Computed values

TiB2 (P6/mmm), Li migration by the interstitial mechanism | RPBE on r2SCAN geometries (remark: not checked against measurements; may not be converged with the cell's size) | formation energy of the highest transition state for Li migration, referenced to bulk Li: 6.62 eV
tantalum mononitride (P$\bar{6}$2m), Mn$_{\mathrm{i}}$ diffusion | PBEsol on r2SCAN geometries (remark: not checked against measurements; may not be converged with the cell's size; a lower path may be missing) | formation energy of the highest transition state for Mn migration, referenced to bulk Mn: 7.95 eV
hafnium diboride (P6/mmm), Fe$_{\mathrm{i}}$ diffusion | optB86b-vdW on r2SCAN geometries (remark: not checked against measurements; may not be converged with the cell's size; a moment differs between the k-meshes; a structure wasn't relaxed in its final electronic state) | formation energy of the highest transition state for Fe migration, referenced to bulk Fe: 8.85 eV